Task: estimate the DFT-PBEsol result for tetragonal Mg2ZnN2 [I4/mmm].
Answer: calculated minimum direct band gap 0.473 eV

Q: What does v2-sregTM give for tetragonal Sc4ZrRu5(110) surface [P4/mmm] (4.5 Å thick film)?
A: The electronic density of states near the Fermi level (within about 0.2 eV) is 0.983 states/eV per atom.

Q: What does DFT-PBEsol give for tetragonal KNaSmNbO5 [P4/nmm]?
A: The largest local spin magnetic moment μ_spin is 4.991 μ_B.

Q: What does DFT-PBEsol give for a (110) film of Zr2MnRh (about 11 Å thick, with Ti for the outermost Mn)?
A: The mean nearest-neighbour (NN) spacing is 2.727 angstrom, the out-of-plane distance between the outermost atoms is 9.621 angstrom and the dNN between a substituted site and the rest of the film is 2.785 angstrom.

Q: What does DFT-r2SCAN give for neutral selenium on the sodium site (Se_Na) in tetragonal NaPoSe2 [I41/amd] (relative to the pure elements, supercell of 32 atoms) (remark: doubtful)?
A: The formation energy E_f is 4.0 eV.

Task: estimate the DFT-PBEsol result for orthorhombic Ru3CuAl8(010) surface [Immm] (4.2 Å thick film).
Answer: surface energy per unit area 1.8 J/m²

Q: What does r2SCAN+SOC give for the (110) surface of Sc2PtPd [Fm-3m] (6.9 Å film) (remark: doubtful: it includes the strain energy of another functional's geometry)?
A: The surface energy per unit area is 1.3 J/m².

Q: What does r2SCAN+SOC give for a neutral Zr vacancy in ZrPd2Sb [P63/mmc] (32-atom cell, from the pure elements) (remark: doubtful: it includes the strain energy of another functional's geometry)?
A: The formation energy E_f is 3.0 eV.

Task: estimate the DFT-HSE06 result for phosphorus replacing titanium (P_Ti) in anatase (titania) (1/10 substitution) (remark: doubtful: it includes the strain energy of another functional's geometry).
Answer: substitutional energy 5.5 eV

Task: estimate the DFT-HSE06 result for the (010) surface of Sr2UCu2S5 [C2/m] (3.9 Å film).
Answer: E_vac − E_VBM 4.9 eV

Task: estimate the DFT-HSE06 result for orthorhombic Mg5La6Ag(010) surface [Cmmm] (16.5 Å thick film).
Answer: electronic density of states near the Fermi level (within about 0.2 eV) 0.981 states/eV per atom

Task: estimate the DFT-r2SCAN result for monoclinic Cs2RbI3Br6 [C2/m].
Answer: average electron effective mass 0.91 m₀

Q: What does HISS give for Cl substituting for Br in Ca3Cu2O4Br2 [I4/mmm] (25% Cl)?
A: The electronic density of states near the Fermi level (within about 0.4 eV) is 0.115 states/eV per atom.

Q: What does DFT-PBEsol give for MnFe5Co2 [Cmm2]?
A: The magnetic moment is 1.9 μB per atom.

Q: What does DFT-r2SCAN give for the (010) surface of Ba2Cu2BiS5 [C2/m] (8.1 Å film)?
A: The E_vac − EF is 4.6 eV.

Task: estimate the optB88-vdW result for tetragonal ordered Cd0.5Hg0.5S [I-42d] (remark: doubtful: it includes the strain energy of another functional's geometry).
Answer: formation energy per atom -0.5 eV atom⁻¹